Y3LuO3S3 (space group Pm) by RPBE (remark: doubtful: it includes the strain energy of another functional's geometry) → energy of mixing from Y4O3S3 and Lu4O3S3 in the Pm structure 4.605 meV/atom